When Ce2Sb in #139 is calculated with r2SCAN+rVV10, the interband contribution to ε2 at 3 eV is 12 and the interband contribution to ε2 at 5 eV is 8.7.
We ran r2SCAN on Ga5CuLa6 in #65 and found that its interband contribution to ε2 at 3 eV is 10 and its interband contribution to ε2 at 5 eV is 7.1.
When Ca7Sb3O2 in #139 is calculated with r2SCAN, the interband contribution to ε2 at 0.5 eV is 13, the interband contribution to ε2 at 0.75 eV is 11, the interband contribution to ε2 at 1 eV is 6.8, the interband contribution to ε2 at 1.25 eV is 1.9, the interband contribution to ε2 at 1.5 eV is 0.81 and the interband contribution to ε2 at 2 eV is 0.49.
We ran r2SCAN on Ag2Au9Sb in P4/mmm and found that its interband contribution to ε2 at 3 eV is 9.0 and its interband contribution to ε2 at 5 eV is 5.0.
When Al2Ni6Tm3 in #229 is calculated with r2SCAN, the interband contribution to ε2 at 3 eV is 9.5 and the interband contribution to ε2 at 5 eV is 6.1.
We ran r2SCAN on Zn4Au5Ca2 in #71 and found that its interband contribution to ε2 at 0.5 eV is 101, its interband contribution to ε2 at 0.75 eV is 68, its interband contribution to ε2 at 1 eV is 35, its interband contribution to ε2 at 1.25 eV is 28, its interband contribution to ε2 at 1.5 eV is 19 and its interband contribution to ε2 at 2 eV is 10.
We ran r2SCAN on Au3Pt3Mg2 in #47 and found that its interband contribution to ε2 at 3 eV is 11 and its interband contribution to ε2 at 5 eV is 6.2.
When CuNbHf in #129 is calculated with r2SCAN, the interband contribution to ε2 at 3 eV is 20 and the interband contribution to ε2 at 5 eV is 12.
We ran r2SCAN on Rh2RuNi2 in #164 and found that its interband contribution to ε2 at 3 eV is 15 and its interband contribution to ε2 at 5 eV is 4.6.
We ran r2SCAN on TaNb3Zn8 in P3m1 and found that its interband contribution to ε2 at 3 eV is 13 and its interband contribution to ε2 at 5 eV is 8.5.
We ran r2SCAN on Zn4Mg2La in #139 and found that its interband contribution to ε2 at 0.5 eV is 66, its interband contribution to ε2 at 0.75 eV is 59, its interband contribution to ε2 at 1 eV is 47, its interband contribution to ε2 at 1.25 eV is 43, its interband contribution to ε2 at 1.5 eV is 47 and its interband contribution to ε2 at 2 eV is 32.
We ran r2SCAN on SnPt2Tb in #194 and found that its interband contribution to ε2 at 3 eV is 10 and its interband contribution to ε2 at 5 eV is 8.7.
When IrCoHf2 in #123 is calculated with r2SCAN, the interband contribution to ε2 at 0.5 eV is 44, the interband contribution to ε2 at 0.75 eV is 23, the interband contribution to ε2 at 1 eV is 18, the interband contribution to ε2 at 1.25 eV is 19, the interband contribution to ε2 at 1.5 eV is 24 and the interband contribution to ε2 at 2 eV is 15.
When SrMg2Ge in P4/nmm is calculated with r2SCAN, the interband contribution to ε2 at 0.5 eV is 11, the interband contribution to ε2 at 0.75 eV is 15, the interband contribution to ε2 at 1 eV is 12, the interband contribution to ε2 at 1.25 eV is 17, the interband contribution to ε2 at 1.5 eV is 14 and the interband contribution to ε2 at 2 eV is 23.
We ran r2SCAN on SnScLa2 in #123 and found that its interband contribution to ε2 at 3 eV is 12 and its interband contribution to ε2 at 5 eV is 7.7.
When ZnNi4Zr in #216 is calculated with r2SCAN, the interband contribution to ε2 at 0.5 eV is 124, the interband contribution to ε2 at 0.75 eV is 72, the interband contribution to ε2 at 1 eV is 42, the interband contribution to ε2 at 1.25 eV is 44, the interband contribution to ε2 at 1.5 eV is 38 and the interband contribution to ε2 at 2 eV is 18.